- tin mercury sulfide SnHgS2 (space group P3m1, no. 156): GGA-PBEsol lowest Γ-point phonon frequency excluding acoustic modes (imaginary reported as negative) 18.89 cm^-1
- potassium bromide KBr2 (space group R-3m, no. 166): DD-r2SCANH calculated VBM–CBM gap 3.97 eV